Al2Ga2N3P [Cm] by DFT (LDA) (remark: doubtful: the gap is so narrow that the bands may be inverted) → electron effective mass 0.22 m₀
Cd₃Zn₄S₆Se [No. 160] by DFT (LDA) → electron effective mass 0.11 m₀
Sr2AgSb [R-3m] by LAK (remark: doubtful: the gap is so narrow that the bands may be inverted) → electron effective mass 0.18 m₀
BeZnS2 [Pmc21] by DFT (r2SCAN) (remark: doubtful) → electron effective mass 0.39 m₀
Mg2PAs3 [Cmc21] by DFT (r2SCAN) → electron effective mass 0.48 m₀
KTlSSe [No. 24] by BLYP (remark: doubtful: it relaxed to a cell whose proportions differ from the given one's by over 8%) → electron effective mass 0.40 m₀
BaSrAg₂Sb₂ [No. 164] by TASK → electron effective mass 0.29 m₀
LuInV₂O₈ [No. 82] by DFT (PBEsol) (remark: doubtful) → electron effective mass 1.41 m₀
CaNaSCl [R3m] by DFT (LDA) → electron effective mass 0.37 m₀
BaTiN₂ [No. 122] by TASK → electron effective mass 2.11 m₀
AlSnSe₃ [No. 162] by rMS-RPBEl → electron effective mass 0.15 m₀
Zn₂SiO₄ [No. 121] by mBEEF → electron effective mass 0.38 m₀
CsRb₃TlBr₅ [No. 1] by HSE12s (remark: doubtful) → electron effective mass 0.66 m₀
YPdP [No. 216] by hybrid DFT (HSE06) → electron effective mass 0.41 m₀
LiSrAs [No. 129] by SOGGA → electron effective mass 0.16 m₀
K₄OBrI [No. 107] by DFT (r2SCAN) → electron effective mass 0.39 m₀